Computed values

According to RPBE ΔSCF on r2SCAN+rVV10 geometries, a surface Ti atom (bonded to 7 Si, and to Cl and Al of the adsorbate; 0.1 Å above the adsorbate-free surface's top heavy atom) beside reacted AlCl3 (inserted into a surface bond) on bare, unpassivated (001) surface of the C54 polymorph of TiSi2 (at a coverage of 0.64/nm²) (remark: its lab check passed, but had no case like this; the thin slab distorts; the surface is metastable, as it has a lower form; other products may be lower) has a Ti 2p3/2 binding energy shift relative to the substrate peak of 0.57 eV.